| Crystal | Case | Functional | Remark | Electric quadrupole coupling constant C_Q of the O-17 nucleus [MHz] | Electric-field-gradient (EFG) asymmetry η |
|---|---|---|---|---|---|
| amorphous InGaZnO4 | O atom (bonded to 1 In and 2 Ga; 3.21 Å from the defect) at interstitial H (charge -1; as H on metal; nearest metals Zn at 1.8 Å, In at 2.0 Å, Ga at 2.8 Å, Ga at 3.1 Å and In at 3.2 Å) | DFT-r2SCAN | such values missed their lab check; a learned potential made the glass; usually not the lowest form at this charge | 5.41 | 0.62 |